crystal & symmetry & functional & highest magnetic moment on any atom [μ_B] & μ_0M_s [T] & abs((N_↑ − N_↓)/(N_↑ + N_↓)) at E$_{F}$ [%] & energy gain of the FM state over the most stable alternative spin configuration [meV per magnetic atom] \\
\hline
TiTa$_{3}$ & Fm$\bar{3}$m & DFT (r2SCAN) & 0.74 & 0.19 & 3 & 30 \\